Mg2SnGeN4 (Pmn21) by r2SCAN → maximum distance from Ge to its first-shell neighbors 1.882 Å
Bi2O2Te (I4/mmm) by HSE06 → lowest zone-centre optic mode frequency (negative when imaginary) 25.34 cm-1